Simulation summary

DFT-PBEsol gives rock-salt MgO ((001) film at +2% biaxial strain, space group I4/mmm, pseudocubic axes a ≤ b) (remark: the same calculation in PBEsol on the r2SCAN+rVV10 structure missed its lab check) an optical permittivity along a of 3.24, an optical permittivity along b of 3.24 and an optical permittivity along c of 3.16.